Simulation summary

A substitutional yttrium impurity at the molybdenum site (Y_Mo) in 2H-molybdenum disulfide (P63/mmc) was studied in DD-RSH-CAM, where its nearest-neighbour Y–S distance, charge state 0 equals 2.57 Å and its off-center displacement of Y (charge state 0) equals 0.03 Å.